Computed values

Compound	Symmetry	System	Theory	Remark	Ionization energy [eV]	experiment
WSeTe	P3̄m1, #164	two-dimensional crystal, layer count 2	HSE06@PBE	-	4.34	-
Ga₂PSb	P3m1, #156	(112̄0) facet, d_slab = 8.1 Å	PBEsol	-	4.97	-
Ga₅As₄Sb	Imm2, #44	(100) facet, d_slab = 8.1 Å	PBE	-	4.82	-
CdHgZnS₃	Cm, #8	(010) facet, d_slab = 6.1 Å	PBE+D3	-	5.66	-
B1 lead sulphide	-	(110) facet, d_slab = 10.6 Å	HSE06	-	4.63	PbS (Fm-3m): ionisation energy = 5 eV (photoemission threshold)
In₂ClBr	Amm2, #38	two-dimensional crystal, layer count 2	vdW-DF-cx	doubtful	4.40	-
delafossite LaCuO₂	R3̄m, #166	(112̄0) facet, d_slab = 7.6 Å	r2SCAN	-	3.70	-
Bi2AsSb3Se4Te5	-	sheet	LDA	doubtful	5.15	-